{"compound": "α-quartz SiO2(0001) slab at a geminal hydroxyl coverage of 9.7 OH/nm²", "system": "etch step (*O)2SiF2 + CH3F(g) → (*O)SiF3 + *OCH3 (CH3F breaking the Si-O back bond), simulation box with 1.44 nm² in-plane area", "method": "rev-vdW-DF2//r2SCAN+rVV10", "remark": "r2SCAN+rVV10 missed its lab check on barriers", "E_act (adsorbed reactants → TS) [eV]": 3.13, "energy of the transition state with respect to the infinitely separated reactants [eV]": 2.73, "reverse activation barrier measured from an intermediate state [eV]": 1.26}